Computed values

We ran SCAN on a 2D form of gallium monosulfide (2L, θ = 180°, S-over-hollow registry) and found that its theoretical energy gap is 2.42 eV.
When a 2D form of gallium monoselenide (2L, θ = 180°, Se-over-hollow registry) is calculated with HSEsol, the theoretical energy gap is 2.22 eV.
We ran DFT-HSE06 on LaYCl6 in P-6 and found that its theoretical energy gap is 5.47 eV.
When a 2D form of BiSbTe3 (bilayer, 0° twist, Te atop Sb) is calculated with PBEsol+D3(BJ), the theoretical energy gap is 0.57 eV.
We ran DFT (LDA) on PtTeSe in P3m1 and found that its theoretical energy gap is 0.00 eV.
When a 2D form of tantalum disulphide (bilayer, 0° twist, S atop Ta) is calculated with DFT-PBEsol, the theoretical energy gap is 0.00 eV.
We ran RPBE on L10 NiPd in P4/mmm (1/1 SL) and found that its theoretical energy gap is 0.00 eV.
When NaAlS2 in P3m1 is calculated with GW (G0W0@PBE), the theoretical energy gap is 2.26 eV.
We ran PBE+D3(BJ) on a 2D form of tungsten(IV) sulfide (bilayer, one layer rotated by 180°, S directly above W) and found that its theoretical energy gap is 1.37 eV.
We ran DFT-PBEsol on In2GaAlAs2P2 in Cm (4 + 4 superlattice) and found that its theoretical energy gap is 0.54 eV.
When AlGaSb2 in P3m1 is calculated with r²SCAN+rVV10, the theoretical energy gap is 0.51 eV.
When ScInGaAlO6 in R3 (1/1 SL) is calculated with HSE03, the theoretical energy gap is 4.53 eV.